Calculated properties

Crystal  Case  Theory  Remark  Highest harmonic wavenumber of H [cm-1]  Bader charge of H [e]
an O vacancy holding one H in amorphous InGaZnO4 of low density (4.75 g/cm³)  charge +1, with H bonded to Ga at 1.65 Å, In at 1.97 Å, and 2.59 Å from the nearest O  r2SCAN meta-GGA  a learned potential made the glass; this method's wavenumbers just missed their lab check  1732  -0.47